At the rev-vdW-DF2 on r²SCAN+rVV10 geometries level, one Ne atom in amorphous Si3N4 (at one cell's lowest site, centred 2.69 Å from the nearest atom of the undisturbed glass, closest contact Ne to N 2.72 Å) (remark: not checked against measurements; a learned potential made the glass) shows an energy of solution from the gas phase (negative if energetically favourable) of 0.21 eV.
At the rev-vdW-DF2 on r²SCAN+rVV10 geometries level, one Kr atom in low-density a-SiO2 (at one cell's lowest site, centred 3.49 Å from the nearest atom of the undisturbed glass, closest contact Kr to O 3.51 Å) (remark: not checked against measurements; the glass is a bond-switching model) shows an energy of solution from the gas phase (negative if energetically favourable) of -0.26 eV.
According to rev-vdW-DF2 on r²SCAN+rVV10 geometries, one Ar atom in vitreous Al2O3 (at one cell's lowest site, centred 2.31 Å from the nearest atom of the undisturbed glass, closest contact Ar to O 2.54 Å) (remark: not checked against measurements; a learned potential made the glass) has an energy of solution from the gas phase (negative if energetically favourable) of 1.19 eV.
According to RPBE on r²SCAN geometries, Mo on Ta's site in TaN [P-6m2] (remark: not checked against measurements) has a dissolution energy of Mo with elemental bulk Mo and Ta as reference states of 1.38 eV.
At the PBEsol on rescaled r²SCAN geometries level, P trapped at a vacancy in cubic wolfram (W) [Im-3m, cubic] (P next to 14 W, including the vacancy's formation, P taken from PH3 with release of H2) (remark: not checked against measurements) shows a solution energy E_sol excluding zero-point energy of 0.93 eV and a solution energy with zero-point vibrational energy (ZPVE) evaluated at the r2SCAN level of 0.72 eV.
At the DFT-r2SCAN level, a W atom occupying a Ti lattice site in hexagonal pentatitanium trisilicide (Ti5Si3) [P6_3/mcm, hexagonal] (the lowest of the inequivalent sites, rich limits set by the pure elements or spontaneous vacancies, ignoring other compounds) (remark: not checked against measurements) shows a solution energy of W under Ti-rich conditions, relative to bulk W of 0.50 eV and a solution energy of W under Si-rich conditions, relative to bulk W of -0.80 eV.
At the PBE0-D3(BJ) on r²SCAN+rVV10 geometries level, one Kr atom in amorphous hydrogenated carbon (a-C:H) containing 36 at.% hydrogen (C96H54 model) (at one cell's lowest site, centred 2.65 Å from the nearest atom of the undisturbed glass, closest contact Kr to H 2.71 Å) (remark: not checked against measurements; the glass is a bond-switching model) shows an energy of solution from the gas phase (negative if energetically favourable) of -0.25 eV.
According to PBEsol on r²SCAN geometries, one Pb interstitial in porous carbon-doped oxide (SiCOH) with a methyl-to-Si ratio of 2/3 (charge +2, Fermi level at mid-gap, mean over cells' lowest sites) (remark: not checked against measurements; the glass is a bond-switching model) has a solution energy relative to bulk Pb of 3.46 eV and a solution energy relative to a free lead atom of 0.11 eV.
At the r²SCAN+rVV10 level, one He atom in amorphous SiN:H containing 20 at.% hydrogen (modeled as Si44N62H26) (at one cell's lowest site, centred 2.98 Å from the nearest atom of the undisturbed glass, closest contact He to H 2.98 Å) (remark: not checked against measurements; the glass is a bond-switching model) shows an energy of solution from the gas phase (negative if energetically favourable) of -0.04 eV and a vibrational zero-point contribution to the solution energy E_sol of 0.01 eV.
According to optB86b-vdW on r²SCAN geometries, a Cu atom occupying a Ta lattice site in tetragonal Ta4N3 [I4/mmm, tetragonal] (an ordered alloy, the lowest of the inequivalent sites) (remark: not checked against measurements) has a dissolution energy of Cu with elemental bulk Cu and Ta as reference states of 1.82 eV.
At the DFT-r2SCAN level, an extra Na atom in amorphous Ta2N (relaxed from the largest voids, mean over sites) (remark: not checked against measurements; a learned potential made the glass; the glass settled further at some sites) shows a solution energy relative to bulk Na of 1.42 eV.
At the RPBE on r²SCAN geometries level, an Ti atom inserted into amorphous TiSi (relaxed from the largest voids, mean over sites) (remark: not checked against measurements; a learned potential made the glass) shows a solution energy relative to bulk Ti of -0.16 eV.